crystal; theory; remark; result
monolayer GeSe on Ag(100); r²SCAN+rVV10; -; "unrelaxed work of separation 0.912 J/m²; spacing 2.65 Å; work function of the contact 4.27 eV; change of vacuum level on adding the sheet -0.0804 eV"
Pm-3m PdCu3(110)/P6_3/mmc SrIn2P2(0001) interface; r²SCAN+rVV10 with HSE06 band edges; this method failed a lab check: a barrier's change between two metals on one substrate; "electron barrier 0.685 eV; hole barrier 0.318 eV"